When CH2C(CH2)CH2O adsorbed on Ru(10-15) is calculated with rev-vdW-DF2, the shortest interfacial C–Ru bond, adsorbate C to surface Ru is 2.12 Å, the shortest interfacial O–Ru bond, adsorbate O to surface Ru is 1.92 Å, the longest C-C bond length in the adsorbate is 1.52 Å and the adsorbate C–O bond length is 1.42 Å.

We ran r2SCAN+rVV10 on (benzene)(1,3-cyclohexadiene)ruthenium adsorbed on bare RuO2(110) (coverage 0.85 per nm², intact) (remark: partly dissociated, with a bond stretched by over 18%; the slab's magnetism is unchecked; the slab's magnetism is probably much exaggerated; at best metastable, as a reacted form is lower in r2SCAN+rVV10) and found that its closest bonding distance of adsorbate C to surface Ru is 2.54 Å, its closest bonding distance of adsorbate H to surface Ru is 2.05 Å, its closest bonding distance of adsorbate Ru to surface O is 1.92 Å, its largest Ru-C bond length change, adsorbed minus free molecule is 1.494 Å, its maximum change in C–C bond length upon adsorption is -0.045 Å and its largest C-H bond length change, adsorbed minus free molecule is 0.018 Å.